Hf₃P₂S₃ [#156] was studied in r²SCAN+rVV10, where its enthalpy of formation equals -1.5 eV per atom.
Within r2SCAN meta-GGA, Cu₈ZnBe₃O₁₆ [#115] is found to have an enthalpy of formation of -1.1 eV per atom.
LaTh2Mn3C6 [Amm2] was studied in GGA-PBEsol, where its enthalpy of formation equals -0.2 eV per atom.
Rh₅(BF₄)F₁₄ [#2] was studied in r2SCAN meta-GGA, where its enthalpy of formation equals -2.0 eV per atom.
Within r²SCAN+U, NiPd₂F₆ [#14] is found to have an enthalpy of formation of -1.7 eV per atom.
Within r²SCAN+rVV10, Er2TiS5 [C2/c] is found to have an enthalpy of formation of -2.0 eV per atom.
Na₂Si₂O₅·10H₂O [#5] (spin polarization neglected) was studied in r²SCAN+rVV10, where its enthalpy of formation equals -1.4 eV per atom.
SnS(P₂S₆) [#1] was studied in r²SCAN+rVV10, where its enthalpy of formation equals -0.3 eV per atom.
Within r²SCAN+rVV10, GaSn₂Sb [#122] is found to have an enthalpy of formation of 0.0 eV per atom.
Within r2SCAN meta-GGA, CrCoIrPdPtZn₃ [#129] is found to have an enthalpy of formation of -0.2 eV per atom.
Pd₃B₇O₁₃Br [#146] was studied in r2SCAN meta-GGA, where its enthalpy of formation equals -2.0 eV per atom.
Cu₂Ta₂Se₅ [#3] was studied in r²SCAN+rVV10, where its enthalpy of formation equals -0.7 eV per atom.
Within r2SCAN meta-GGA, Zr₂Bi [#139] is found to have an enthalpy of formation of -0.4 eV per atom.
Within HSE06 hybrid DFT, YRuO₄ [#14] is found to have an enthalpy of formation of -2.1 eV per atom.
Within r2SCAN meta-GGA, VCr₂Cu [#99] is found to have an enthalpy of formation of 0.1 eV per atom.
Sr₃CrF₈ [#71] was studied in r²SCAN+U, where its enthalpy of formation equals -3.8 eV per atom.